Task: estimate the r2SCAN result for Cd at the Y position (CdY) in trigonal yttrium oxyfluoride (remark: this charge state isn't settled).
Answer: Bader charge of the Cd atom (defect charge +2) 1.43 e

Q: What does r²SCAN+rVV10 give for a top Cd atom (originally bonded to 7 F) carrying 1 acac (the surface has 1 F fewer) on (111) CdF2 (cell area 1.50 nm²)?
A: The Bader charge of the Cd atom is 1.52 e, the total Bader charge of the ligands is -0.57 e, the outward displacement of the Cd atom is 0.05 Å, the length of the Cd atom's shortest bond to the surface is 2.26 Å and the number of the Cd atom's remaining bonds to the surface is 6.